First-principles data

According to r²SCAN, AgZn2BO4 (space group I-42m, No. 121) has a high-frequency dielectric constant ε_∞ (r2SCAN) of 4.31.

According to r2SCAN, averaged at 300 K, over all directions, La2ZnO4 (space group Pnma, No. 62) has a ⟨m_h*⟩ of 2.80 m₀.

According to r2SCAN+rVV10, tarbuttite (zinc hydroxide phosphate) has a ρ of 4.22 g/cm³, a formation energy ΔE_cp relative to the most competing phases of -20 meV/atom and a cohesive energy of 4.57 eV/atom. In the lab, it shows a density of 4.15 g/cm³ (tarbuttite).

At the r²SCAN level, a (010)-oriented surface of Mg16Ga8AsP7N32 (space group Cm, No. 8) shows a surface energy σ of 2.8 J m⁻².

At the r²SCAN level, the (110) surface of Ti2TcCo (space group Fm-3m) shows a surface energy σ of 2.7 J m⁻².

According to r²SCAN, Na2AgF4 (space group P21/c, No. 14) (remark: the magnetic order is undecided) has a largest site-resolved magnetic moment of 0.56 Bohr magnetons, a saturation magnetisation μ_0M_s of 0.12 T and an energy of the lowest non-ferromagnetic order relative to the ferromagnetic state of -1 meV per magnetic atom.

According to r2SCAN+rVV10, Bi2MnSe4 (manganese bismuth selenide) (space group C2/m, No. 12) has a conduction-band effective mass of 0.32 m₀.

At the r²SCAN level, Mg2GaSbO6 (space group R3, No. 146) shows a ρ of 5.38 g/cm³, a formation energy ΔE_cp relative to the most competing phases of 28 meV/atom and a cohesive energy of 4.87 eV/atom.

At the r²SCAN level, ordered Mg0.25Zn0.75Se (space group I-42m, No. 121) shows a formation energy from the elements of -1.0 eV/atom.

According to G0W0 with spin-orbit coupling, CdAs2 (cadmium diarsenide) (space group I4122, No. 98) has a calculated band-gap energy of 0.9 eV. Measurements on CdAs2 (I4122) find a band gap of 1.0 eV (298 K).

According to derived from HSE06, and from the study of doping limits (r2SCAN+rVV10, against HSE06's band edges), CsNdTe2 (space group R-3m) has a Fermi energy range ΔE_F between the two doping limits of 3.24 eV.

At the a fit to the RPA's screening (on r2SCAN's bands) level, CuAu-ordered Ga0.5Al0.5As shows an inverse screening radius of 1.19 Å⁻¹.